Computed values

According to DFT (r2SCAN), the V_Al–Ar complex in platinum dialuminide (PtAl₂) in Fm3̄m (remark: not checked against measurements; the lowest interstitial has a host atom off its site, which may take a high barrier to reach; in the undisturbed crystal it would dissolve less, bind to vacancies much more strongly and perhaps move faster) has a log10 of the vacancy-to-host-atom ratio at which half of the argon is trapped at 100 °C of -14.6, a log10 of the vacancy-to-host-atom ratio at which half of the argon is trapped at 400 °C of -7.8 and a log10 of the vacancy-to-host-atom ratio at which half of the argon is trapped at 800 °C of -4.6.
According to r²SCAN+rVV10 on rescaled r²SCAN geometries, Ar trapped at a vacancy of C in WC in P-6m2 (remark: not checked against measurements; the small cell strains the interstitial, raising its energy) has a log10 of the vacancy-to-host-atom ratio at which half of the argon is trapped at 100 °C of -107.5, a log10 of the vacancy-to-host-atom ratio at which half of the argon is trapped at 400 °C of -59.3 and a log10 of the vacancy-to-host-atom ratio at which half of the argon is trapped at 800 °C of -36.9.
At the PBEsol on rescaled r²SCAN geometries level, the V_Ru–Ar complex in Ru₂Al₃ in I4/mmm (remark: not checked against measurements; the small cell strains the interstitial, raising its energy) shows a log10 of the vacancy-to-host-atom ratio at which half of the argon is trapped at 100 °C of -67.0, a log10 of the vacancy-to-host-atom ratio at which half of the argon is trapped at 400 °C of -37.5 and a log10 of the vacancy-to-host-atom ratio at which half of the argon is trapped at 800 °C of -23.9.
According to r²SCAN+rVV10 on rescaled r²SCAN geometries, Ar trapped at a vacancy of Si in Ni3Si in Pm-3m (remark: not checked against measurements; the lowest interstitial has a host atom off its site, which may take a high barrier to reach; in the undisturbed crystal it would dissolve less, bind to vacancies more strongly and perhaps move faster; the small cell strains the interstitial, raising its energy) has a log10 of the vacancy-to-host-atom ratio at which half of the argon is trapped at 100 °C of -91.0, a log10 of the vacancy-to-host-atom ratio at which half of the argon is trapped at 400 °C of -50.0 and a log10 of the vacancy-to-host-atom ratio at which half of the argon is trapped at 800 °C of -31.0.